Computed values

Ba2PI (space group R-3m), neutral Ba vacancy, 28-atom cell | DFT (r2SCAN) (remark: doubtful) | maximum local spin moment: 0.474 μ_B
SrRhF6 (space group No. 166), (11-20) surface, 10.8 Å thick layer | hybrid DFT (HSE06) | maximum local spin moment: 0.687 μ_B
CaFeO3 (space group Pnma), (100) surface, 7.9 Å film | hybrid DFT (HSE06) | maximum local spin moment: 3.533 μ_B
Cs2IrClBr5 (space group No. 107) | hybrid DFT (HSE06) | maximum local spin moment: 0.673 μ_B
FeCo3Ni12 (space group No. 38) | hybrid DFT (HSE06) | maximum local spin moment: 3.421 μ_B
BaRuPtO6 (space group No. 149), (11-20) surface, 10.5 Å thick layer | r2SCAN+rVV10 | maximum local spin moment: 1.566 μ_B
CaPuO4 (space group No. 166), (11-20) surface, 3.8 Å thick layer | hybrid DFT (HSE06) | maximum local spin moment: 2.000 μ_B
Rb2VF5 (space group Immm) | hybrid DFT (HSE06) | maximum local spin moment: 1.874 μ_B
ScCr2Te4 (space group No. 12), (010) surface, 9.9 Å thick layer | hybrid DFT (HSE06) | maximum local spin moment: 3.775 μ_B
Sr2SnF8 (space group No. 12), substitutional niobium impurity at the tin site (Nb_{Sn}), sublattice concentration 1/4 | DFT (r2SCAN) (remark: doubtful: two programs disagree under PBEsol) | maximum local spin moment: 0.556 μ_B
IrNi4 (space group No. 87) | DFT (LDA) (remark: doubtful: the smearing may have much effect on the result) | maximum local spin moment: 0.000 μ_B
Sc6ReO12 (space group No. 148) | rMS-RPBEl | maximum local spin moment: 0.759 μ_B
NaFeO6I (space group No. 149), (11-20) surface, 7.5 Å thick layer | HISS | maximum local spin moment: 4.217 μ_B
iron(II) pyrophosphate (Fe2P2O7) (space group No. 12), (010) surface, 4.0 Å thick layer | DFT (r2SCAN) | maximum local spin moment: 3.596 μ_B
LiCrSe2, thin (11-20)-oriented layer, thickness ≈ 7 Å, indexed as {110} in the underlying cubic cell | hybrid DFT (HSE06) | maximum local spin moment: 3.143 μ_B
Fe6Ga2Al (space group C2/m), (100) surface, 3.9 Å film | DFT (PBEsol) | maximum local spin moment: 2.892 μ_B
tetragonal ADA (H6AsNO4), substitutional sulfur impurity at the nitrogen site (S_{N}), sublattice concentration 1/4 | DFT (PBEsol) (remark: doubtful: the cell's symmetry or starting geometry may have kept it from a lower structure) | maximum local spin moment: 0.160 μ_B
1T-vanadium(IV) sulfide | HISS | maximum local spin moment: 1.158 μ_B
NaPrS2 (space group No. 70) | hybrid DFT (HSE06) | maximum local spin moment: 1.903 μ_B
Sr2MnTe2F2 (space group No. 115) | DFT (PBEsol) | maximum local spin moment: 3.998 μ_B
VP2S6 (space group No. 146) | DFT (LDA) | maximum local spin moment: 1.074 μ_B
MnSbS2Br (space group No. 12) | DFT (PBEsol) | maximum local spin moment: 4.313 μ_B
Cs2OsCl5Br (space group No. 107), (100) surface, 14.6 Å thick layer | HSE12s | maximum local spin moment: 1.480 μ_B
Ba2Ag2SeTeF2 (space group No. 99), neutral silver on the selenium site (Ag_{Se}), supercell size: 32 atoms | DFT (PBEsol) | maximum local spin moment: 0.067 μ_B